DFT results

## the gas-phase dissociative ionization e⁻ + TaCl4(NHtBu) → TaCl4 + NHtBu⁺ (rearranged) + 2 e⁻
ωB97M-V//ωB97X-D3(BJ) results
remark: not checked against measurements
thermochemical threshold energy at 0 K: 8.30 eV

## a-InGaZnO4 (6.9 OH/nm²), bis(ethylcyclopentadienyl)ruthenium adsorbed on a full inhibitor layer of butanethiol (bound by BuSH + OH* → C4H9S* + H2O; 5.2 per nm²), 1.16 nm² cell
transition-state theory on optB88-vdW//r²SCAN+rVV10 results
remark: not checked against measurements; one patch of a glass that a learned potential made; the slab has a lower form; with estimated vibrations
Arrhenius activation energy of molecular desorption (250 °C): 0.86 eV
log10 of the rate constant of molecular desorption in s⁻¹ (150 °C): 7.9
log10 of the rate constant of molecular desorption in s⁻¹ (250 °C): 9.9
log10 of the rate constant of molecular desorption in s⁻¹ (350 °C): 11.2

## Pca2_1 Hf0.5Zr0.5O2:(La,Ge) with 12.5% La and 6.25% Ge on the cation sublattice and 3.12% charge-compensating V_O on the O sublattice, stress-free, one quasi-random Hf13Zr13La4Ge2O62 cell
hybrid DFT (HSE06) results
remark: not checked against measurements; the polar phase is strongly distorted
mean optical permittivity: 4.39

## gas-phase reaction LaCp2(NEt2) → LaCp2 + NEt2
a collision-limit estimate on ωB97M(2)//PBE0-D3(BJ) results
remark: not checked against measurements
log10 of an upper bound on the high-pressure rate constant in s⁻¹ (200 °C): -18.8
log10 of an upper bound on the high-pressure rate constant in s⁻¹ (300 °C): -12.2
log10 of an upper bound on the high-pressure rate constant in s⁻¹ (400 °C): -7.5

## orthorhombic nickel silicide (Ni2Si) (Pnma, no. 62), point defect Va_Si
DFT (r2SCAN) results
remark: not checked against measurements; a lower path may exist
migration volume (along a): 6.8 Å³
Vineyard attempt frequency (along a): 8.9 THz
magnitude of the saddle's imaginary frequency (along a): 5.8 THz

## α-cristobalite SiO2(101) with 4.9 single silanols per nm², reaction O-GaMe2* + H2O → O-GaMe(OH)* + CH4 (co-reactant's ligand exchange; following O-H* + GaMe3 → O-GaMe2* + CH4; the grafted Ga is bonded to one O and one OH of the surface), 1.63 nm² cell
HSE06-D3(BJ)//r²SCAN+rVV10 results
remark: not checked against measurements
adsorption energy before reaction (negative if bound): -0.90 eV
reaction energy (from the separated reactants to the separated products): -0.58 eV
reaction energy (from the separated reactants to the separated products, at the best site found): -1.08 eV
reaction energy (from the separated reactants to the adsorbed products, before desorption): -0.75 eV
desorption energy of the gaseous product: 0.17 eV

## aqueous conversion of [HfF(H2O)7]³⁺ (dodecahedral, singlet) to [HfF(H2O)6]³⁺ (pentagonal bipyramidal, singlet), balanced by liquid water
r²SCAN-D4/SMD//B3LYP-D4 with no outer waters results
remark: not checked against measurements
standard Gibbs energy change at 25 °C: 16.5 kJ/mol

## CsCl-type RuAl(110) under a thin melt-quenched Ru layer, layer of 32 atoms per nm², mean of 2 samples, 101 Å² surface cell
r²SCAN + Boltzmann transport results
remark: this method missed its lab check on pure metals; a learned potential made the layer; so thin a layer can crystallize, which makes the result depend on the cell
diffuseness 1 - p of electron scattering (share of drift momentum lost, 0 if specular): 0.577
added resistivity times thickness per surface of a thick film (averaged over current directions): 6.30 μΩ cm nm
added resistivity times thickness per surface of a thick film (current along [001]): 2.60 μΩ cm nm
added resistivity times thickness per surface of a thick film (current along [1-10]): 9.98 μΩ cm nm

## a-In–Ga–Zn–O with cation ratio In:Ga:Zn = 4:2:3, O atom (bonded to 3 In and 1 Zn; 2.98 Å from the defect) at an O vacancy holding one H (charge +1; as H on metal; the missing O was bonded to 3 In; nearest metals In at 2.1 Å, In at 2.2 Å, In at 2.4 Å, In at 3.1 Å and In at 3.2 Å)
DFT (r2SCAN) results
remark: not checked against measurements; a learned potential made the glass; without the cell's charged background, about 0.2 eV higher per unit of positive charge; with the core hole its sign may differ
initial-state O 1s binding-energy shift (relative to its element's mean in the defect-free film): 0.01 eV
initial-state O 1s binding-energy shift (relative to the same atom without the defect): 0.22 eV

## gas-phase EI fragmentation MnBr(CO) + e⁻ → [Mn(CO)]⁺ + Br + 2e⁻
r²SCAN-D4//ωB97X-D3(BJ) results
remark: not checked against measurements
thermochemical threshold energy at 0 K: 10.89 eV

## polar o-phase (Pca21) Hf0.5Zr0.5O2 (010) film with 6 layers of metal ions and vacuum on both sides, polar axis c, Hf and Zr in alternate planes, with 2 × (O added as a peroxide) on each face per 27 Å² cell
r²SCAN+rVV10 results
remark: not checked against measurements
surface stress along the cell's 5.06 Å edge (positive if tensile): -1.70 N/m
surface stress perpendicular to the cell's 5.06 Å edge (positive if tensile): 0.29 N/m
magnitude of the shear surface stress along the cell's 5.06 Å edge: 1.38 N/m

## orthorhombic zirconium molybdenum silicide (ZrMoSi) (Pnma, no. 62), r2SCAN structure, axes b < a < c
LAK results
product ρλ of resistivity and mean free path (constant mean free path, along a): 18.7 ×10⁻¹⁶ Ω m²
product ρλ of resistivity and mean free path (constant mean free path, along b): 29.5 ×10⁻¹⁶ Ω m²
product ρλ of resistivity and mean free path (constant mean free path, along c): 22.2 ×10⁻¹⁶ Ω m²
product ρλ of resistivity and mean free path (constant mean free path, from the conductivity's mean over directions): 22.7 ×10⁻¹⁶ Ω m²